First-principles data

TiPtSi2 (Pmn21), (100) surface plane, 8.1 Å thick layer by PBEsol → WF 4.49 eV
M-type LuTaO4, neutral vacancy on the Ta sublattice, periodic cell with 24 atoms by PBE → total spin magnetic moment of the cell 5.001 Bohr magnetons, highest spin magnetic moment among all atomic sites 0.920 Bohr magnetons